formula & space group & method & formation energy per atom [eV/atom] \\
\hline
InHO & P-1 & r²SCAN+D3(BJ) & -0.9 \\
HfPdCo intermetallic & I4mm & r²SCAN+rVV10 & -0.4 \\